We ran LAK on r²SCAN geometries on an O atom (bonded to 1 In and 2 Ga; 3.44 Å from the defect) at an O vacancy holding two H (charge +2; as one H on metal and a hydroxyl; the missing O was bonded to 2 In and 2 Zn; nearest metals Zn at 1.7 Å, Zn at 1.9 Å, In at 2.9 Å, In at 3.4 Å and Ga at 3.5 Å) in non-crystalline InGaZnO₄ formed by cooling at 270 kelvin per picosecond (remark: such values missed their lab check; a learned potential made the glass; includes a lasting rearrangement of the glass) and found that its ¹⁷O quadrupolar coupling constant C_Q is 4.06 MHz.